DFT results

Hf(NMe2)4 adsorbed on amorphous Si3N4 with 4.3 F and 4.3 NH per nm², 0.86 intact molecules per nm² by r2SCAN+rVV10 (remark: one small patch, and a learned potential made the glass; the surface is metastable, as it has a lower form) -> deformation energy of the surface 1.47 eV, deformation energy of the adsorbate 1.20 eV, interaction energy of the deformed adsorbate and surface -4.02 eV, nonlocal dispersion term of the adsorption energy -0.82 eV
Ru(0001), with a quarter layer of O in hcp hollows (2×2), band of the antisymmetric Ru-O stretch of O bonded to Hf and three Ru (2 modes per cell) at the reacting site after the step Hf(NMe2)4 → Hf(NMe2)3* + NMe2*, 1.0 nm² cell by r2SCAN+rVV10 (remark: such values missed their lab check in r2SCAN+rVV10; the product may have lower forms) -> harmonic wavenumber of the band's lowest mode 353 cm-1, harmonic wavenumber of the band's highest mode 363 cm-1